Computed values

## (1 1 0)-oriented CsCl-type YCu surface, 7.3 Å film
LDA results
density of states within about 0.2 eV of the Fermi level: 0.871 states/eV per atom

## (10-10)-oriented trigonal NiZnSn2 surface in #164, 10.8 Å film
PBEsol results
density of states within about 0.2 eV of the Fermi level: 0.445 states/eV per atom